| Crystal | System | Functional | Remark | Result |
|---|---|---|---|---|
| MoOCl4 adsorbed on Ir(111), with a quarter layer of O in fcc hollows (2×2) | coverage 0.98 per nm², intact | r2SCAN+rVV10 | not checked against measurements; at best metastable, as a reacted form is lower in r2SCAN+rVV10 | E_ads (negative for stable adsorption) -2.28 eV |
| AlF3 adsorbed on Al/Ir-terminated IrAl(110) | - | rev-vdW-DF2 | this method missed its lab check | adsorption energy (negative values indicate binding) -2.20 eV; formation energy w.r.t. Al(s) + HF(g) + H2(g) -5.92 eV |
| atomic F adsorbed on W(110), with half a layer of O in threefold hollows (2×1) | adsorbate loading of 0.88 per nm² | r2SCAN+rVV10 | not checked against measurements | E_ads (negative for stable adsorption) -4.88 eV; adsorption energy relative to ½ F2 -4.01 eV |
| Rh(111) with adsorbed cyclo-CH2CH2CH2CHCH | - | r2SCAN+rVV10//rev-vdW-DF2 | the same calculation in rev-vdW-DF2 missed its lab check; the slab's lower magnetic state isn't used | adsorption energy (negative values indicate binding) -1.77 eV; energy of formation from CH4(g) and H2(g) 3.65 eV |
| CpH adsorbed on Al/Sc-terminated Al3Sc(111) | - | RPBE//rev-vdW-DF2 | the same calculation in rev-vdW-DF2 missed its lab check | adsorption energy (negative values indicate binding) -0.12 eV; energy of formation from CH4(g) and H2(g) 6.38 eV |
| SiH4/Si(100)-p(2×2), clean surface with buckled dimers | not dissociated, surface concentration 0.85E14 cm-2 | RPA@PBEsol//r2SCAN+rVV10 | not checked against measurements; at best metastable, as a reacted form is lower in r2SCAN+rVV10 | E_ads (negative for stable adsorption) -0.22 eV |
| Ru(EtCp)2 adsorbed on TiN(111), with a full layer of O in the places of the next N, and H on one O in three | coverage 0.62 per nm², intact | r2SCAN+rVV10 | not checked against measurements; an idealized termination | E_ads (negative for stable adsorption) -1.18 eV |
| atomic Cl adsorbed on bare CoSi2(111), ending in a Si-Co-Si trilayer | adsorbate loading of 0.91 per nm² | r2SCAN+rVV10 | not checked against measurements | E_ads (negative for stable adsorption) -3.45 eV; adsorption energy relative to ½ Cl2 -2.14 eV |
| atomic F on Si-precovered Mo(321) (16.2 Si/nm²) | periodic surface cell of 1.11 square nanometres | r2SCAN+rVV10//rev-vdW-DF2 | the same calculation in rev-vdW-DF2 missed its lab check on clean surfaces; the surface itself rearranges | adsorption energy (negative values indicate binding) -5.06 eV; coverage-induced change in adsorption energy from the clean surface (positive if weaker) 0.74 eV |
| N2H4 on acac-precovered Ru(0001) (1.9 acac/nm²) | 1.59 nm² cell, acac: acetylacetonate | optB88-vdW//rev-vdW-DF2 | the same calculation in rev-vdW-DF2 missed its lab check on clean surfaces | adsorption energy (negative values indicate binding) -2.31 eV |
| MeNH2 adsorbed on amorphous SiO2 with 4.1 OH per nm² | coverage 0.69 per nm², intact | RPA+rSE@PBEsol//r2SCAN+rVV10 | the same calculation in CCSD(T)-corrected RPA+rSE missed its lab check; one small patch, and a learned potential made the glass; the surface is metastable, as it has a lower form | E_ads (negative for stable adsorption) -0.95 eV |
| adsorbed cyclo[CH2CH2CH2CH2CHCH] on C54-phase TiSi2(111) (Si termination) | - | RPBE//rev-vdW-DF2 | the same calculation in rev-vdW-DF2 missed its lab check | adsorption energy (negative values indicate binding) 0.23 eV; energy of formation from CH4(g) and H2(g) 6.25 eV |
| NH3 adsorbed at the bare (001) face of monoclinic HfO2 | not dissociated, surface concentration 0.95E14 cm-2 | RPBE-D3//r2SCAN+rVV10 | the surface is metastable, as it has a lower form | E_ads (negative for stable adsorption) -1.32 eV |
| SiH2Cl2 adsorbed on bare bixbyite In2O3(111) | coverage 0.56 per nm², intact | ωB97M-V//r2SCAN+rVV10 | not checked against measurements; at best metastable, as a reacted form is lower in r2SCAN+rVV10 | E_ads (negative for stable adsorption) -1.01 eV |
| Si2H6 adsorbed at the bare (-111) face of monoclinic ZrO2 | not dissociated, surface concentration 0.75E14 cm-2 | r2SCAN+rVV10 | not checked against measurements; at best metastable, as a reacted form is lower in r2SCAN+rVV10 | E_ads (negative for stable adsorption) -1.01 eV |
| H2 adsorbed on RhSi(011) (MnP type, b < a < c setting) with Si termination | - | r2SCAN+rVV10//rev-vdW-DF2 | the same calculation in rev-vdW-DF2 missed its lab check | adsorption energy (negative values indicate binding) -0.05 eV |
| H2O on amorphous InGaZnO4 with 6.9 OH/nm² | not dissociated, surface concentration 0.86E14 cm-2 | rev-vdW-DF2//r2SCAN+rVV10 | not checked against measurements; one small patch, and a learned potential made the glass; the surface is metastable, as it has a lower form | E_ads (negative for stable adsorption) -0.89 eV |
| adsorbed SiCl3N(CH3)2 on Si-terminated NbSi2(10-12) | - | rev-vdW-DF2 | this method missed its lab check | adsorption energy (negative values indicate binding) -0.72 eV; formation energy referenced to gas-phase CH4, NH3, SiH4, HCl and H2 -1.81 eV |
| Al(N(CH3)2)3/Al3Ti(110) (Al-terminated) | - | rev-vdW-DF2 | this method missed its lab check | adsorption energy (negative values indicate binding) -2.68 eV; ΔEf [Al(s), CH4(g), NH3(g), H2(g) reference] 2.30 eV |
| SiBr3Cl* on tetragonal MoSi2(110) (Mo/Si termination) | - | RPBE//rev-vdW-DF2 | the same calculation in rev-vdW-DF2 missed its lab check | adsorption energy (negative values indicate binding) -0.93 eV; formation energy (gas-phase reference states: HCl, SiH4, HBr, H2) -3.58 eV |
| H2O2 on clean AlN(10-10) | not dissociated, surface concentration 1.08E14 cm-2 | RPBE-D3//r2SCAN+rVV10 | not checked against measurements; at best metastable, as a reacted form is lower in r2SCAN+rVV10 | E_ads (negative for stable adsorption) -1.58 eV |
| adsorbed CH3CH2CH3 on Si-terminated NiSi2(111) | - | rev-vdW-DF2 | this method missed its lab check | adsorption energy (negative values indicate binding) -0.29 eV; energy of formation from CH4(g) and H2(g) 1.05 eV |
| aniline adsorbed on β-Si3N4(0001) with 6.0 F and 6.0 NH per nm² | not dissociated, surface concentration 0.67E14 cm-2 | r2SCAN+rVV10 | not checked against measurements | E_ads (negative for stable adsorption) -0.66 eV |
| CH3N(CH3)CH2C(CH3)O adsorbed on the Ni(111) surface | - | RPBE//rev-vdW-DF2 | the same calculation in rev-vdW-DF2 missed its lab check | adsorption energy (negative values indicate binding) 0.38 eV; formation energy (gas-phase reference states: CH4, H2O, NH3, H2) 6.75 eV |